crystal; symmetry; case; functional; ²⁷Al C_Q [MHz]; Voronoi spin population of the atom [electrons]
wurtzite aluminum nitride; P63mc, hexagonal; scandium-nitrogen pair (Sc_Al–N_i), charge 0, spin 1/2, about Cs symmetry, nucleus: Al with 4 N at 1.87 to 1.90 Å, 4.49 Å from the atom with the most spin, mean of 2 alike; DD-PBE0 on HSE06 geometries; 2.14; 0.005